| Compound | Space group | System | Method | Substitution energy E_sub [eV] |
|---|---|---|---|---|
| thortveitite-type Sc2Ge2O7 | C2/m | Ir substituting for Ge, 1 in 6 | r²SCAN | 5.4 |